Computed values

Formula  Space group  Case  Theory  Remark  Result
VHfTaC3  Imm2  -  GGA-PBEsol  -  bulk modulus 296 GPa
ordered Ga0.25In0.75As  P-3m1  -  GGA-PBEsol  -  min. optical phonon freq. at Γ (imag. as negative) 42.01 cm^-1
ordered Al0.5In0.5P0.25As0.25Sb0.5  Cm  -  r²SCAN  -  average volume per atom 28 A^3/atom
Rb2HfBr4I2  C2/m  on the lattice of Rb2TiBr4I2  PET-OMat-S (machine-learned potential)  without LO-TO splitting  highest-frequency Γ mode without LO–TO splitting 190 cm^-1
ordered Na1.5Li0.5SrO2  Cm  (100) in-plane biaxial strain of +2%  GGA-PBEsol  -  min. optical phonon freq. at Γ (imag. as negative) 89.79 cm^-1; direction-averaged optical dielectric constant 3.436; long-wavelength index of refraction (isotropic average) 1.853
Mo3S4Se2  Cm  -  vdW-DF-cx  -  electronic DOS in a window of about ±0.2 eV centered on the Fermi energy 0.415 states/eV per atom
HfFeIrIn  F-43m  -  TM  -  electronic DOS in a window of about ±0.2 eV centered on the Fermi energy 0.185 states/eV per atom; mean Fermi velocity ⟨vF⟩ 2.231 10⁵ m/s
KBC  P-6m2  -  LDA  -  min. optical phonon freq. at Γ (imag. as negative) 170.8 cm^-1
CsHO  Cmc2_1  -  LDA  -  direction-averaged optical dielectric constant 2.989; long-wavelength index of refraction (isotropic average) 1.729
SrScGa  P4/nmm  -  PET-OMAD-S (machine-learned potential)  -  bulk modulus 38 GPa
Bi2As3P3S12  Pm  -  PET-MAD-S 1.6+D3(BJ) (machine-learned potential)  doubtful: the cell and its end members may not have kept one structure  energy of mixing ΔE_mix (reference states: BiAs3S6 and BiP3S6, both in space group P21/m) 4.539 meV per atom
In4GeO8  C2/m  -  GGA-PBEsol  -  Debye temperature from elastic constants 353.3 K